Computed values

| crystal | symmetry | case | functional | E$_{vac}$ − E$_{CBM}$ [eV] | observed |
|---|---|---|---|---|---|
| epsilon-molybdenum(VI) oxide | - | two-dimensional structure, 2L | vdW-DF-C09 | 6.4 | MoO3 (Pnma): electron affinity = 6.4 eV |
| BaC$_2$MgO$_6$ | R$\bar{3}$m | (11$\bar{2}$0) slab, film 10.1 angstroms in thickness | LDA | 3.1 | - |
| Al$_2$GaIn$_3$N$_6$ | Cm | (010) slab, film 5.0 angstroms in thickness | PBE0@PBE | 4.0 | - |
| B2NP | P3m1 | (11-20) surface, 8.7 Å film | PBE | 3.9 | - |